First-principles data

crystal; system; method; result
low quartz (SiO2); complex of an O interstitial and an O interstitial, charge -2, atom: O with 2 Si at 1.58 to 1.75 Å, 2.4 Å from the defect; r2SCAN; "QTAIM atomic charge of O in the ground state -1.59 e; Δq_Bader(O) relative to the pristine bulk 0.03 e"
m-HfO2; Ti substituting for Hf, in the q = 0 charge state; r2SCAN; "O Bader charge (mean of 2 atoms, 1.9 Å from defect centre) -1.23 e; Bader atomic charge at a single O site (distance to defect centre: 2.0 Å) -1.24 e; O Bader charge (mean of 2 atoms, 2.1 Å from defect centre) -1.32 e; O Bader charge (mean of 2 atoms, 2.3 Å from defect centre) -1.33 e; Bader atomic charge at a single Hf site (distance to defect centre: 3.2 Å) 2.65 e; Hf Bader charge (mean of 3 atoms, 3.4 Å from defect centre) 2.65 e"
hydroxylated α-Al2O3(1-102) substrate with 4.1 × 10¹⁴ terminal and 4.1 × 10¹⁴ bridging OH groups per cm²; "surface O atom (bonded to H and 3 Al; donating an H bond to O; 1.3 Å below the surface's top heavy atom; one of 5 alike)"; r2SCAN on r2SCAN+rVV10 geometries; "Q_Bader of O (ground state) -1.54 e; Bader charge of O with the core hole (hole charge included) -0.95 e"